DFT results

We ran r²SCAN on Ac2C2N4O (space group C2/c, No. 15) and found that its computed least direct gap with spin-orbit coupling is 4.29 eV.